First-principles data

formula	system	method	result
transition state of the gas-phase ligand exchange InF3 + Si(CH3)3(N(CH3)2) → In(N(CH3)2)F2 + SiF(CH3)3	on the S = 0 spin surface	ωB97X-D3(BJ)	In-F distance (breaking bond) 2.12 Å; In-F Mayer bond order (breaking bond) 0.33; Si-N distance (breaking bond) 2.12 Å; Si-N Mayer bond order (breaking bond) 0.57; In-N distance (forming bond) 2.09 Å; In-N Mayer bond order (forming bond) 0.64
the gas-phase ligand exchange InF3 + In(CH3)3 → In(CH3)F2 + In(CH3)2F	-	ωB97X-D3(BJ)	In-F distance (reacting bond in the first reactant) 1.92 Å; In-F Mayer bond order (reacting bond in the first reactant) 0.91; Hirshfeld charge on the In in the first reactant 0.99 e; In-C distance (reacting bond in the second reactant) 2.15 Å; In-C Mayer bond order (reacting bond in the second reactant) 1.03; Hirshfeld charge on the In in the second reactant 0.60 e